Computed values

A Zn atom (bonded to 4 O; 2.60 Å from the defect) at interstitial H (charge -1; as a hydroxyl; nearest metals Zn at 2.6 Å, In at 2.7 Å, In at 2.7 Å, In at 2.7 Å and In at 2.9 Å) in amorphous InGaZnO4 cooled from the melt at 270 K/ps was studied in HSE06 on r²SCAN geometries (remark: such values missed their lab check; a learned potential made the glass; it may ionize in a larger cell; metals trap two of the electrons, and in HSE06 such forms are almost never as stable as charge +1), where its ⁶⁷Zn quadrupole coupling constant (C_Q) equals 29.6 MHz.